crystal, system, theory, remark, result
interstitial B at the Σ5 (310)[001] symmetric tilt grain boundary in θ-CuAl2, "most stable interstitial site, one solute atom per 0.91 nm²", DFT (r2SCAN), not checked against measurements, E_seg relative to a bulk CuAl2 interstitial site (negative = bound) -0.31 eV
interstitial H at the coincidence interface of Al-terminated θ-CuAl2(001) with TiN(001), "solute coverage 1 atom per 0.72 nm², 1:4 coincidence cell, 0° rotation, TiN strained 0.3% and 0.3%", DFT (r2SCAN), "not checked against measurements; an idealized interface, with no sites tried inside the TiN", energy of the solute at its most stable segregation site minus that at an interstitial site in bulk CuAl2 -0.47 eV
interstitial C at the metastable form of the coincidence interface of Al-terminated θ-CuAl2(001) with N-terminated WC-type TaN(0001), "solute at the most stable interstitial site, one per 1.08 nm², 3:15 coincidence cell, 15° rotation, TaN strained by 0.1% and -3.7%", DFT (r2SCAN), "not checked against measurements; an idealized interface, with no sites tried inside the TaN; the clean interface may be only metastable; a lower structure may exist", E_seg relative to a bulk CuAl2 interstitial site (negative = bound) -0.43 eV
interstitial N at the coincidence interface of Al-terminated θ-CuAl2(001) with O-terminated α-quartz SiO2(0001), "solute coverage 1 atom per 1.08 nm², 3:5 coincidence cell, 15° rotation, SiO2 strained 3.5% and -0.4%", RPBE, "not checked against measurements; an idealized interface, with no sites tried inside the SiO2; the partner has distorted", energy of the solute at its most stable segregation site minus that at an interstitial site in bulk CuAl2 -0.51 eV
interstitial C at the coincidence interface of Al-terminated θ-CuAl2(001) with Ti(0001), "one impurity atom per 1.08 nm² at the lowest-energy interstitial site, commensurate at 3:15 surface unit cells, relative rotation 15°, Ti slab under 0.1% and -3.6% strain", DFT (r2SCAN), "not checked against measurements; an idealized interface, with no sites tried inside the Ti; the partner has distorted; the host has moments that may be an artifact; the interface was relaxed in a higher electronic state", E_seg relative to a bulk CuAl2 interstitial site (negative = bound) -2.43 eV